Simulation summary

LaYO3 [C2/m] / PBEsol / ΔEf: -3.6 eV per atom
B20 CoSi / SCAN (remark: doubtful: it includes the strain energy of another functional's geometry) / ΔEf: -0.5 eV per atom; vs experiment: formation enthalpy -24 kcal/mol (FeSi type)
Bi7Pt4Sb [R3] / SCAN (remark: doubtful: it includes the strain energy of another functional's geometry) / ΔEf: -0.3 eV per atom
Cd4MgTe5 [Imm2] / PBE / ΔEf: -0.5 eV per atom
MoWSi4 [C2/m] / PET-MAD-S 1.6 (machine-learned potential) / ΔEf: -0.4 eV per atom
Ti4ZrN5 [Immm] / PBEsol / ΔEf: -1.9 eV per atom
zinc-blende SiGe [F-43m] / PET-OMat-S (machine-learned potential) / ΔEf: 0.0 eV per atom
LaThW2B8 [Amm2] / PBEsol / ΔEf: -0.5 eV per atom
SnScGeSbSe2S3 [P3m1] / LDA (remark: doubtful: it includes the strain energy of another functional's geometry) / ΔEf: -0.7 eV per atom
NiSi2 [Fm-3m] / LDA (remark: doubtful: it includes the strain energy of another functional's geometry) / ΔEf: -0.5 eV per atom; vs experiment: formation enthalpy -87 kJ/mol, or -0.3 eV/atom
β-Ge3N4 [P63/m] / SevenNet-l3i5 (machine-learned potential) / ΔEf: -0.1 eV per atom; vs experiment: Ge3N4 (phase not stated): formation enthalpy -68.2 kJ/mol, or -0.101 eV/atom (298 K)
MoTiN2 [P-6m2] / PBE (remark: doubtful: it includes the strain energy of another functional's geometry) / ΔEf: -1.1 eV per atom
SnNiBr6 [R3] / PW91 (remark: doubtful: it includes the strain energy of another functional's geometry) / ΔEf: -0.7 eV per atom
HfSnO3 [R-3] / rev-vdW-DF2 / ΔEf: -2.8 eV per atom
MoNb3O6 [R3] / PBEsol (remark: doubtful) / ΔEf: -2.2 eV per atom
YScN2 [C2/m] / PW91 (remark: doubtful: it includes the strain energy of another functional's geometry) / ΔEf: -1.8 eV per atom
NbTaP2 [Pc] / PBEsol / ΔEf: -1.1 eV per atom
rock-salt BiY / r²SCAN+rVV10 (remark: doubtful: it includes the strain energy of another functional's geometry) / ΔEf: -1.1 eV per atom; vs experiment: formation enthalpy -44 kcal/mol (NaCl type)
HfZr3N4 [Pmmm] / PET-OMat-S (machine-learned potential) / ΔEf: -1.8 eV per atom
VNbTi2O8 [P1] / PBE (remark: doubtful: it includes the strain energy of another functional's geometry) / ΔEf: -2.8 eV per atom
Ni3PdSiGe3 [Pm] / optB86b-vdW (remark: doubtful: it includes the strain energy of another functional's geometry) / ΔEf: -0.4 eV per atom
PbSiGe18 [Pm] / PBEsol / ΔEf: 0.0 eV per atom
Al2In3ScY2N8 [Pm] / PBEsol / ΔEf: -0.9 eV per atom
Bi2Te3 [R-3m] / PBE+D3(BJ) / ΔEf: -0.2 eV per atom; vs experiment: formation enthalpy -78.7 kJ/mol (hexagonal, 298 K)
AuCs3Ge4 [Pmmn] / r2SCAN (remark: doubtful: it includes the strain energy of another functional's geometry) / ΔEf: -0.3 eV per atom
SnSi7Ge8 [F-43m] / RPBE (remark: doubtful: it includes the strain energy of another functional's geometry) / ΔEf: 0.1 eV per atom
In3Al3P4As2 [Cm] / PBE (remark: doubtful: it includes the strain energy of another functional's geometry) / ΔEf: -0.4 eV per atom
TiZrO2 [P321] / PBEsol (remark: doubtful: it includes the strain energy of another functional's geometry) / ΔEf: -2.9 eV per atom
WC-type NbN [P-6m2] / PW91 (remark: doubtful: it includes the strain energy of another functional's geometry) / ΔEf: -1.4 eV per atom; vs experiment: NbN (phase not stated): formation enthalpy -56.2 kcal/mol (298 K)
Bi2AgLiI8 [C2/m] / PET-MAD-S 1.6+D3(BJ) (machine-learned potential) / ΔEf: -0.9 eV per atom
Li4TaNb3O12 [R3] / MACE-MPA-0 (machine-learned potential) / ΔEf: -2.7 eV per atom
PtPdGe2 [Pmn21] / PBE / ΔEf: -0.5 eV per atom